Ca₂LaS₃ (P3̄m1)
functional: DFT (PBEsol)
cell volume per atom: 23.0 Å³/atom

Cr₅Te (Cmmm), at 8 gigapascals
functional: hybrid DFT (HSE06)
minimum optical phonon frequency ω_min at the Γ point (imaginary modes negative): 68.48 cm-1